Li2HgSnTe4 (space group #121) by DFT (r2SCAN) → bulk modulus 27 GPa